DFT results

When Mg4Pt5ZnGe5 in Pnma is calculated with r2SCAN, the heat of formation is -0.58 eV atom⁻¹.
We ran PBEsol on BaPd2Ge in P6_3/mmc and found that its electrical resistivity due to phonon scattering at room temperature along the least resistive direction is 13.56 μΩ-cm, its electrical resistivity anisotropy ratio (max/min) is 25.93, its Ziman resistivity ρ_e-ph at T = 77 K is 4.20 μΩ-cm, its temperature coefficient of the phonon-limited resistivity at room temperature is 0.34 % per K, its τ_Drude(300 K) is 7.7 fs and its ħω_p (PBEsol) is 5.64 eV.
When Ba3FeN3 in P6_3/m is calculated with r2SCAN+rVV10, the average volume per atom is 22.0 Å3/atom.
We ran HSE06 on Li6Mg3N4 in P3m1 and found that its computed minimum direct band gap is 2.10 eV.